Simulation summary

Crystal	Symmetry	Functional	Remark	Lattice constant c [Å]
gallium nitride	P6₃/mmc, #194	rev-vdW-DF2	doubtful	7.117